formula & symmetry & system & theory & result \\
\hline
TaNb5N6 & P-62m & - & MACE-MPA-0 (machine-learned potential) & formation energy -1.09 eV/atom \\
TiP-type HfP(11-20) & - & 7.3 Å thick & DFT-PBEsol & surface energy 1.93 J/m2 \\
AlAs2B & P-4m2, #115 & - & HSEsol & calculated widest gap near the Fermi level 1.301 eV; calculated gap between filled and empty levels 1.301 eV \\
HPbOBr & Pnma & - & DFT-PBEsol & volume 18.5 Å³/atom \\
ScNbS2Se2 & Pm & - & rev-vdW-DF2 & density of states within about 0.4 eV of the Fermi level 0.222 states/eV per atom \\
fluorite-type H2Lu(110) & - & 3.5 Å thick & DFT-r2SCAN & work function 2.45 eV \\
AlCu2Ti3(010) & Pmmn, #59 & 12.5 Å thick & DFT-r2SCAN & density of states within about 0.2 eV of the Fermi level 0.716 states/eV per atom \\
diamond (C) & - & (111) facet, H-terminated 8.2 Å slab & HSE03 & electron affinity 0.69 eV \\